Computed values

HSEsol gives Ba<sub>4</sub>SSe<sub>3</sub> [P4/mmm, tetragonal] a calculated lowest direct bandgap of 2.746 eV.
DFT (LDA) predicts that BiLi<sub>2</sub>NbO<sub>6</sub> [R-3, rhombohedral] has a calculated lowest direct bandgap of 1.986 eV.
DFT (r2SCAN) gives O<sub>4</sub>SiSn [Pnc2, orthorhombic] a calculated lowest direct bandgap of 3.422 eV.
hybrid DFT (HSE06) gives Be<sub>3</sub>Hg<sub>2</sub>Se<sub>6</sub>Zn [P3m1, trigonal] (with the lattice vectors of Be<sub>3</sub>Hg<sub>2</sub>ZnS<sub>6</sub>) a calculated lowest direct bandgap of 1.006 eV.
DFT (r2SCAN) gives ScTlGeF6 [P312] a calculated lowest direct bandgap of 4.765 eV.
RS-DDH predicts that rhombohedral Bi2Te3 [R-3m] (+3% uniaxial strain along [11-20], other dimensions held) has a calculated lowest direct bandgap of 0.574 eV. As measured, unstrained Bi2Te3 (R-3m) has a smallest direct gap of 0.18 eV.
WC gives Y2OH4 [R-3m] a calculated lowest direct bandgap of 1.015 eV.
hybrid DFT (HSE06) predicts that CaClO<sub>2</sub>Sb [P2<sub>1</sub>/m, monoclinic] has a calculated lowest direct bandgap of 4.905 eV.
GW (G₀W₀@r²SCAN) predicts that Al<sub>2</sub>InN<sub>4</sub>Sc [C2/m, monoclinic] (under biaxial strain of +0.8% in the (100) plane) has a calculated lowest direct bandgap of 3.509 eV.
r²SCAN+rVV10 gives Cd<sub>4</sub>MgTe<sub>5</sub> [R3m, rhombohedral] (uniaxially strained by +2.25% along [1-100], zero transverse strain) a calculated lowest direct bandgap of 1.290 eV.
evGW0@r²SCAN gives Ge<sub>3</sub>Si [P3m1, trigonal] (under biaxial strain of -1% in the (0001) plane) a calculated lowest direct bandgap of 1.060 eV.
CAM-B3LYP gives AgIn<sub>2</sub>PSe<sub>2</sub> [I-4m2, tetragonal] (under biaxial strain of -1% in the (001) plane) a calculated lowest direct bandgap of 3.561 eV.